{"formula": "tetragonal LaMn₁₂", "sg": "No. 139", "case": "molybdenum substituting for manganese (Mo(Mn)) (14-fold site), doped with 4.17% molybdenum", "xc": "r²SCAN", "remark": "doubtful", "near-Fermi-level density of states (DOS, window half-width ≈ 0.4 eV) [states/eV per atom]": 0.814, "spin polarization P close to the Fermi level [%]": 3.95, "net μ_spin per cell [μ_B]": 4.788, "largest on-site spin moment [μ_B]": 3.915}
{"formula": "BaSrNCl", "sg": "R3m", "case": "(11-20) surface, 7.9 Å film", "xc": "r2SCAN+D4+SOC", "VBM depth below vacuum [eV]": 2.29}
{"formula": "tetragonal CaIr₂Zn₄ (101)", "sg": "No. 139", "case": "8.2 Å thin film", "xc": "r²SCAN", "mean distance to the closest neighbouring atom [angstrom]": 2.534, "distance between the top and bottom atomic planes of the slab [angstrom]": 6.785, "smallest interatomic separation [angstrom]": 2.447}
{"formula": "trigonal CsYMnBr₆ (11-20)", "sg": "No. 149", "case": "10.5 Å thin film", "xc": "r2SCAN+rVV10", "largest on-site spin moment [μ_B]": 4.597}
{"formula": "monoclinic CaCuAu₃Al₈", "sg": "No. 12", "xc": "r²SCAN", "near-Fermi-level density of states (DOS, window half-width ≈ 0.4 eV) [states/eV per atom]": 0.235}
{"formula": "tetragonal Cd₃SnSe₄", "sg": "No. 121", "case": "aluminum substituting for tin (Al(Sn)), 1 out of 4", "xc": "LDA", "calculated largest Eg near the Fermi energy [eV]": 0.329, "calculated HOMO-LUMO energy gap ΔEHL [eV]": 0.000}
{"formula": "trigonal VWTaC₃ (11-20)", "sg": "No. 156", "case": "9.2 Å thin film", "xc": "r²SCAN", "work function φ [eV]": 4.18}
{"formula": "tetragonal CrAl₈ (001)", "sg": "No. 139", "case": "3.9 Å thin film", "xc": "PBEsol+DMFT", "largest long-lived d-shell local moment in the paramagnetic state [μ_B]": 3.962, "largest instantaneous d-shell moment m_inst [μ_B]": 4.104}